Computed values

cubic Li2S ((001) biaxial strain, ε = -1%) was studied in CHGNet 0.3.0+D3(BJ) (machine-learned potential), where its total energy per atom referenced to zero strain equals 0.559 meV per atom and its mean in-plane stress σ_∥ (positive = tensile) equals -0.674 GPa.